First-principles data

According to DFT (r2SCAN), YMgAg (P-62m) has a shear modulus of 21 GPa and a Young's modulus of 56 GPa. At the r2SCAN+rVV10 level, TaSe3 (P21/m) shows a shear modulus of 27 GPa and a Young's modulus of 69 GPa.